With RPBE, we obtain for a two-dimensional structure of MgPbO₂ (ε_biax = -1.5% in plane) (remark: doubtful) a CBM depth below vacuum of 1.51 eV. Calculations on a two-dimensional structure of platinum(IV) selenide with DFT (PBEsol) yield a CBM depth below vacuum of 4.34 eV. With DFT (r2SCAN), we obtain for a two-dimensional structure of cupric chloride (remark: doubtful) a CBM depth below vacuum of 6.29 eV. With DFT (PBEsol), we obtain for a two-dimensional structure of GeBi₂S₂Te₂ (+3.2% in-plane uniaxial strain perpendicular to the shortest lattice vector) (remark: doubtful) a CBM depth below vacuum of 4.96 eV. With revPBE, we obtain for a two-dimensional structure of InGaSeTe (remark: doubtful) a CBM depth below vacuum of 3.43 eV. With LAK, we obtain for a two-dimensional structure of HgPSeS₂ a CBM depth below vacuum of 3.96 eV. Calculations on a two-dimensional structure of WSSe with DFT (PBEsol) (remark: doubtful) yield a CBM depth below vacuum of 3.97 eV. Calculations on a two-dimensional structure of Sn₃GeS₈ (uniaxially strained by +3% along a shortest lattice vector) with DFT (PBEsol) yield a CBM depth below vacuum of 5.66 eV. With r2SCAN+D3(BJ), we obtain for a two-dimensional structure of zinc dichloride (ε_biax = +2% in plane) a CBM depth below vacuum of 2.99 eV. With DFT (PBE), we obtain for a two-dimensional structure of W₃MoS₈ (-2% in-plane uniaxial strain perpendicular to the shortest lattice vector) a CBM depth below vacuum of 3.70 eV. With DFT (r2SCAN), we obtain for a two-dimensional structure of cadmium(II) iodide a CBM depth below vacuum of 3.77 eV. With WC, we obtain for a two-dimensional structure of stannous oxide (remark: doubtful: it relaxed to a cell whose proportions differ from the given one's by over 8%) a CBM depth below vacuum of 3.06 eV. Calculations on a two-dimensional structure of Mo₂S₃Se (uniaxially strained by +0.75% along a shortest lattice vector) with DFT (PBEsol) (remark: doubtful) yield a CBM depth below vacuum of 3.92 eV. Calculations on a two-dimensional structure of AgInI₂ (εxx = +1.6%, other strain components zero, x ∥ shortest lattice vector) with HSE06@PBE yield a CBM depth below vacuum of 3.20 eV. Calculations on a sheet of SnGeS2Se2 with RPBE (remark: doubtful) yield a CBM depth below vacuum of 5.62 eV. With hybrid DFT (HSE06), we obtain for a two-dimensional structure of WMoSe₄ (+2.4% in-plane uniaxial strain perpendicular to the shortest lattice vector) a CBM depth below vacuum of 3.66 eV. Calculations on a two-dimensional structure of InGaSe₂ (ε_biax = +2.25% in plane) with LAK (remark: doubtful) yield a CBM depth below vacuum of 4.69 eV. With MS2, we obtain for a two-dimensional structure of molybdenum(IV) sulfide a CBM depth below vacuum of 4.42 eV. Calculations on a two-dimensional structure of In₂Ga₂SSe₃ with hybrid DFT (HSE06) (remark: doubtful) yield a CBM depth below vacuum of 4.24 eV. With hybrid DFT (HSE06), we obtain for a two-dimensional structure of titanium(IV) sulfide a CBM depth below vacuum of 5.44 eV. Calculations on a sheet of AlIn4GaTe3Se3 (+0.75% biaxial strain in its plane) with DFT (PBEsol) (remark: doubtful) yield a CBM depth below vacuum of 3.97 eV. Calculations on a two-dimensional structure of WMoS₃Se (-0.8% in-plane uniaxial strain perpendicular to the shortest lattice vector) with DFT (PBEsol) (remark: doubtful) yield a CBM depth below vacuum of 4.05 eV. Calculations on a two-dimensional structure of Al₆Te₃SeS₂ with DFT (PBE) (remark: doubtful) yield a CBM depth below vacuum of 3.78 eV. Calculations on a two-dimensional structure of tin(II) selenide with HSE06@PBE yield a CBM depth below vacuum of 3.19 eV.